- missing O atom with N added, near the boundary of amorphous La₂O₃ on amorphous SiO₂, z = 1.8 Å into amorphous La₂O₃, with z = 0 at interface 1: TASK (remark: one site in one model; the passivant doesn't stay bonded at the defect; includes a wider rearrangement of the stack; an unsure charge correction; its depth differs with its charge; the same calculation in HSE06 missed its lab check) +4/+1 trap level above the valence band edge of amorphous La₂O₃ 1.53 eV